Q: What does r2SCAN give for Os2TaSc (space group P4/mmm)?
A: The density is 15.52 g/cm³, the cohesive energy is 7.65 eV/atom and the states at Fermi level is 0.146 per eV per atom.

Task: estimate the r2SCAN result for TiZnCu2S4 (space group Pmn21).
Answer: density 4.05 g/cm³, energy above competing phases 40 meV/atom and cohesive energy 4.12 eV/atom

Q: What does r2SCAN+U give for MnAlCl5 (space group C2/c)?
A: The density is 2.26 g/cm³ and the energy above competing phases is 20 meV/atom.

Q: What does PBEsol give for MoInF6 (space group Imma)?
A: The density is 3.21 g/cm³.

Q: What does r2SCAN+U give for ferrotapiolite (Ta2FeO6)?
A: The density is 8.15 g/cm³ and the energy above competing phases is -59 meV/atom.
Experimentally, Ta2FeO6 (P42/mnm) has a density of 7.9 g/cm³ (tapiolite).

Q: What does r2SCAN give for KBa4PbGe2 (space group I4/mcm)?
A: The density is 4.77 g/cm³, the energy above competing phases is 26 meV/atom, the cohesive energy is 3.06 eV/atom and the states at Fermi level is 0.31 per eV per atom.

Task: estimate the PBE result for Os2B3 (space group P63/mmc).
Answer: density 14.18 g/cm³, energy above competing phases -30 meV/atom, cohesive energy 7.36 eV/atom and states at Fermi level 0.19 per eV per atom
Measurements on it find a density of 14.48 g/cm³ (hexagonal, theoretical density).

Task: estimate the r2SCAN+rVV10 result for In2TlNaSe4 (space group P-6m2).
Answer: density 6.33 g/cm³, energy above competing phases 20 meV/atom and cohesive energy 3.27 eV/atom

Task: estimate the r2SCAN result for YEuON (space group P4/nmm).
Answer: density 7.36 g/cm³, energy above competing phases 15 meV/atom, cohesive energy 5.96 eV/atom and states at Fermi level 0.42 per eV per atom

Task: estimate the r2SCAN+U result for MnTiO2F4 (space group P1).
Answer: density 3.74 g/cm³ and energy above competing phases 88 meV/atom

Q: What does r2SCAN+rVV10 give for TaAgRb2Te4 (space group Fddd)?
A: The density is 5.37 g/cm³ and the cohesive energy is 3.65 eV/atom.

Task: estimate the r2SCAN result for tetragonal BiOBr.
Answer: density 7.69 g/cm³, energy above competing phases -67 meV/atom and cohesive energy 3.39 eV/atom
In the lab, BiOBr (P4/nmm) shows a density of 8.08 g/cm³ (288 K).

Task: estimate the r2SCAN result for ZnAgMgLa (space group F-43m).
Answer: density 6.12 g/cm³, energy above competing phases 5 meV/atom, cohesive energy 2.80 eV/atom and states at Fermi level 0.48 per eV per atom

Q: What does r2SCAN+rVV10 give for PtNaCsS2 (space group Cmc21)?
A: The density is 5.10 g/cm³ and the cohesive energy is 3.85 eV/atom.

Q: What does PBE give for SnAu2La5 (space group I4/mcm)?
A: The density is 8.04 g/cm³, the energy above competing phases is 14 meV/atom, the cohesive energy is 4.45 eV/atom and the states at Fermi level is 1.27 per eV per atom.

Task: estimate the r2SCAN result for OsMnSc2 (space group Fm-3m).
Answer: density 7.95 g/cm³, cohesive energy 5.18 eV/atom and states at Fermi level 0.31 per eV per atom

Task: estimate the vdW-DF3-opt2 result for LaOBr (space group P4/nmm).
Answer: density 6.17 g/cm³ and energy above competing phases -172 meV/atom
In the lab, it shows a density of 6.11 g/cm³ (PbFCl type, X-ray density from lattice constants, X-ray diffraction).

Task: estimate the r2SCAN result for kesterite ZnAg2GeS4 (space group I-4).
Answer: density 4.66 g/cm³, energy above competing phases -19 meV/atom and cohesive energy 3.35 eV/atom
Experimentally, ZnAg2GeS4 (tetragonal) has a density of 4.6799 g/cm³ (calculated from X-ray lattice parameters).

Q: What does r2SCAN give for TeOF2 (space group P21)?
A: The density is 4.91 g/cm³, the energy above competing phases is -10 meV/atom and the cohesive energy is 3.54 eV/atom.

Q: What does r2SCAN give for ThBC (space group Cmcm) (no spin)?
A: The density is 9.61 g/cm³, the cohesive energy is 7.11 eV/atom and the states at Fermi level is 0.54 per eV per atom.
Experimentally, ThBC (P4122) has a density of 9.47 g/cm³ (from unit cell).

Task: estimate the r2SCAN+rVV10 result for Cu2IO6 (space group C2).
Answer: density 6.09 g/cm³, energy above competing phases 37 meV/atom and cohesive energy 3.45 eV/atom

Task: estimate the r2SCAN result for Ta2RuS4 (space group Pnnm).
Answer: density 8.54 g/cm³, energy above competing phases 72 meV/atom, cohesive energy 5.89 eV/atom and states at Fermi level 0.17 per eV per atom

Q: What does PBE give for MnCuO2 (space group C2/m)?
A: The density is 5.28 g/cm³, the energy above competing phases is 51 meV/atom and the cohesive energy is 4.63 eV/atom.
In experiments on MnCuO2 (C2/m), the density is 5380 kg/m³ (crednerite).

Task: estimate the PBE result for B2 OsSi.
Answer: density 14.00 g/cm³, energy above competing phases 34 meV/atom, cohesive energy 6.81 eV/atom and states at Fermi level 0.15 per eV per atom
When it is measured, the density is 13.98 g/cm³ (CsCl type).